Ti, (11-20) film, about 7 Å thick by optB86b-vdW (remark: doubtful) -> electronic DOS in a window of about ±0.2 eV centered on the Fermi energy 1.095 states/eV per atom
Cd3Mg3SSe5 in P3m1, #156, Se-site P (PSe) (site 2 of 5), 1 in 20 by PBE (remark: doubtful: the moment doesn't fit the electron count, so bands are partly filled on this k-mesh) -> net magnetic moment of the simulation cell (spin only) 0.556 Bohr magnetons, maximum atom-resolved spin moment 0.141 Bohr magnetons
ordered W0.6Mo0.4N in P-6m2, #187, neutral O interstitial (O_i), 40-atom cell, from the pure elements by PBE (remark: doubtful: it includes the strain energy of another functional's geometry) -> energy of formation 1.2 eV
Zn2AsBr in R3m, #160, two-dimensional crystal, 3 layers by PBE+D3(BJ) -> ⟨dNN⟩ 2.443 Å, thickness t measured between outermost atomic centres 17.21 Å, mean interlayer distance 6.795 Å
PtNiGe2(0 1 0) surface in P2_1/m, #11, 3.6 Å film by PBE -> electronic DOS in a window of about ±0.2 eV centered on the Fermi energy 0.467 states/eV per atom
CuAu-ordered InGaSb2 in P-4m2, neutral Ga vacancy, 32-atom cell, from the pure elements by PBE -> energy of formation 2.2 eV
Sc3BiO4Se2 in Amm2, #38 by MACE-MPA-0 (machine-learned potential) -> highest Γ-point phonon frequency of the simulation cell 613.1 cm^-1
PtGa, (110) surface slab, about 10 Å thick, with Ge for the outermost Ga by LDA -> workfunction 5.0 eV
Th2Al(1 0 1) surface in I4/mcm, #140, 9.0 Å film by r2SCAN+SOC -> electronic DOS in a window of about ±0.2 eV centered on the Fermi energy 1.103 states/eV per atom
Pb4Se3S in Pm-3m by PBEsol -> density ρ 8.188 g/cm³, ⟨dNN⟩ 3.030 Å, a-axis length 6.061 Å, mean separation ⟨d⟩ between sulfur and its 6 closest neighbors 3.030 Å, mean separation ⟨d⟩ between selenium and its 6 closest neighbors 3.030 Å
SiO2 in P6_322, #182, Si-site Sb (SbSi), 8.33% Sb by rVV10 -> theoretical maximum gap around the Fermi energy 3.152 eV, theoretical energy separation between the highest filled and lowest empty states 0.458 eV [experiment: undoped SiO2 (quartz, P3121): band gap = 9.0 eV (approximate)]
Pt2CuAl6(1 0 0) surface in I4/mmm, #139, 6.2 Å film by PBE -> workfunction 4.5 eV
FeGa3 in P42/mnm, (001) surface, 9.8 Å film by PBE (remark: doubtful) -> E_surf 1.7 J m⁻²
alpha-NaHg(0 0 1) surface, 10.7 Å film by r²SCAN (remark: doubtful: it includes the strain energy of another functional's geometry) -> E_surf 0.3 J m⁻²
VW2Si3Ge3 in Cm, #8 by PBE -> formation energy -0.2 eV per atom
IrPtSi2 in P2_1/m, #11 by SevenNet-l3i5 (machine-learned potential) -> bulk elastic modulus 178 GPa